First-principles data

Compound	Space group	Method	Result
NaGaS2	No. 164	RS-DDH	computed lowest direct bandgap 3.094 eV
Au2CaSiSe2Te2	No. 5	r²SCAN	mean nearest-neighbour distance 2.528 Å
double perovskite Sr2AlTaO6	Fm-3m	RPA@r2SCAN	formation energy from the elements -3.39 eV atom⁻¹
ordered NbAs0.125P0.875	No. 35	SevenNet-0 (machine-learned potential)	frequency of the lowest Γ-point optical mode (negative values denote imaginary frequencies) 69.29 1/cm